First-principles data

| formula | case | theory | remark | thermodynamic threshold (T = 0 K) [eV] |
|---|---|---|---|---|
| gas-phase dissociative ionization e⁻ + InMe2(AsH3) → InMe(AsH3) + CH3⁺ + 2 e⁻ | - | CCSD(T)//ωB97X-D3(BJ) | not checked against measurements | 10.90 |
| gas-phase dissociative electron attachment e⁻ + SeMeBr → SeBr⁻ + CH3 | - | B2GP-PLYP-D3(BJ)//ωB97X-D3(BJ) | not checked against measurements | 0.10 |
| process GaH₃(AsH₃)(g) + e⁻ → GaH₂(AsH₃)(g) + H⁺(g) + 2e⁻ | - | r2SCAN-D4//ωB97X-D3(BJ) | not checked against measurements | 16.91 |
| gas-phase ion-pair formation e⁻ + SnH2(NHMe2) → SnH2⁻ + HNMe2⁺ + e⁻ | - | r2SCAN-D4//ωB97X-D3(BJ) | not checked against measurements | 7.71 |
| the gas-phase dissociative electron attachment e⁻ + TaCl(OH) → TaCl⁻ + OH | - | B2GP-PLYP-D3(BJ)//ωB97X-D3(BJ) | not checked against measurements; includes a large, rough spin-orbit shift; a ground state's spin is unsure | 4.52 |
| the gas-phase dissociative electron attachment e⁻ + WO2H(OiPr) → W(O)H(OiPr) + O⁻ | - | ωB97M-V//ωB97X-D3(BJ) | not checked against measurements | 5.82 |
| gas-phase dissociative electron attachment e⁻ + HMe-amd → CH3NHC(CH3)NCH2 + H⁻ | parent molecule: N,N'-dimethylacetamidine | r2SCAN-D4//ωB97X-D3(BJ) | not checked against measurements | 2.73 |
| the gas-phase ion-pair formation e⁻ + TaCl2Br3 → TaClBr3⁺ + Cl⁻ + e⁻ | - | PBE0-D3(BJ)//ωB97X-D3(BJ) | not checked against measurements | 6.98 |